Simulation summary

According to r²SCAN+rVV10, a nanosheet of PbSnSSe (#6) (2 layers thick) has a cleaving energy of 0.68 J/m².

According to DFT-HSE06, the (010) surface of ScNiGa2 (Cmcm) (4.7 Å film) (remark: doubtful) has a density of states within about 0.2 eV of the Fermi energy of 0.507 states/eV per atom.